Calculations on a Sn dopant on a Te site in alpha-Bi2Te3 (Wyckoff position 6c, coordinated by 3 Bi and 2 Te at 3.36 Å on average) with DD-RSH-CAM (remark: this charge state isn't settled) yield a closest tin–tellurium distance, charge state +4 of 2.85 Å, an off-centre displacement of the Sn atom at charge +4 of 1.88 Å, a closest tin–tellurium distance, charge state +3 of 2.94 Å, an off-centre displacement of the Sn atom at charge +3 of 1.17 Å, a closest tin–tellurium distance, charge state +2 of 2.94 Å and an off-centre displacement of the Sn atom at charge +2 of 1.04 Å.